Calculations on a C atom (in C6H10; bonded to 2 H and 2 C; one of 2 alike) of reacted 3-hexyne (turned into C7H13 (with CH3 from the slab, on Si)) on amorphous SiO2 bearing 4.1 silicon-bound CH3 groups per square nanometer (coverage 0.69 per nm²) with r2SCAN+rVV10 (remark: one small patch, and a learned potential made the glass; other products may be lower) yield a shortest C–H bond length of 1.09 Å, a largest bond length d(C–H) of 1.10 Å, a shortest C–C bond length of 1.51 Å, a length of the longest carbon–carbon bond of 1.53 Å and a vertical position with respect to the top non-H surface atom prior to adsorption of -1.0 Å.